First-principles data

formula	symmetry	system	functional	result
LaSc₃Zn₄	No. 123	-	r²SCAN	density of states within about 0.4 eV of the Fermi energy 0.833 states/eV per atom
La₅Zn₂Sn	No. 140	Cu at the Zn position, on 1 of 8 sublattice sites	r²SCAN	density of states within about 0.4 eV of the Fermi energy 1.089 states/eV per atom
Ru3CoRh2Al6	Cmmm	neutral Ru vacancy (site 2 of 2), 36-atom cell	HSE	density of states within about 0.4 eV of the Fermi energy 0.246 states/eV per atom
RuCuAl₃	No. 107	-	GGA-PBEsol	density of states within about 0.4 eV of the Fermi energy 0.320 states/eV per atom
Nb8Au	I4/mmm	(100) surface, 14.5 Å film	optB88-vdW	work function 4.0 eV
InBiS₂ (010) surface	No. 11	11.1 Å slab	r2SCAN+SOC	EA 4.7 eV
GeSb₂Te₄	No. 160	Cl at the Te position (next to 6 Sb), on 1 of 28 sublattice sites	r2SCAN+rVV10	a 4.230 Å; cell parameter along the c axis 42.73 Å; average bond length at the dopant site (6 nearest neighbors) 3.211 Å; relative variation of the volume per atom -0.182 %
Mg2Zn3S4Se	Imm2	(010) surface, 7.8 Å film	HISS	EA 3.1 eV